{"formula": "MgAgAl", "sg": "Amm2", "xc": "r2SCAN", "average Bader charge of Mg [e]": 1.55, "average Bader charge of Ag [e]": -1.67, "average Bader charge of Al [e]": 0.12}